Simulation summary

GaInAs$_{2}$, As PKA, CuAu-ordered zinc blende structure, bonded to 2 Ga and 2 In, 144-atom cell at 0 K, kicked about 3° off [-1-1-1], 2° from pointing at a bonded neighbour, on a line that passes 0.1 Å from the In atom 2.6 Å ahead
functional: r2SCAN molecular dynamics
remark: not checked against measurements; from the kinematics of one head-on collision with a free atom
E$_{min}$ of Xe ions to transfer E$_{d}$ (any surviving defect): 12.3 eV
E$_{min}$ of electrons to transfer E$_{d}$ (any surviving defect): 301 keV

GaP in F-43m, recoiling Ga atom, bonded to 4 P, 144-atom cell at 0 K, kicked about 3° off [100], 53° from pointing at a bonded neighbour, on a line that passes 1.8 Å from the P atom 4.2 Å ahead
functional: r2SCAN molecular dynamics
remark: not checked against measurements; from the kinematics of one head-on collision with a free atom
E$_{min}$ of Xe ions to transfer E$_{d}$ (any surviving defect): 19.9 eV
E$_{min}$ of electrons to transfer E$_{d}$ (any surviving defect): 409 keV

cubic GaSb in F-43m, Ga PKA, bonded to 4 Sb, 144-atom cell at 0 K, kicked along [1 1 0.17], 28° from pointing at a bonded neighbour, on a line that passes 0.5 Å from the Ga atom 4.3 Å ahead
functional: r2SCAN molecular dynamics
remark: not checked against measurements; from the kinematics of one head-on collision with a free atom
E$_{min}$ of Xe ions to transfer E$_{d}$ (any surviving defect): 12.6 eV
E$_{min}$ of electrons to transfer E$_{d}$ (any surviving defect): 284 keV

BN, N PKA, hexagonal BN structure, bonded to 3 B, 192-atom cell at 0 K, at r2SCAN+rVV10's lattice, kicked along [1 -0.27 -0.73 -0.74], 64° from pointing at a bonded neighbour, on a line that passes 0.7 Å from the B atom 4.0 Å ahead
functional: r2SCAN molecular dynamics
remark: not checked against measurements; from the kinematics of one head-on collision with a free atom
E$_{min}$ of Xe ions to transfer E$_{d}$ (any surviving defect): 81.5 eV
E$_{min}$ of electrons to transfer E$_{d}$ (any surviving defect): 157 keV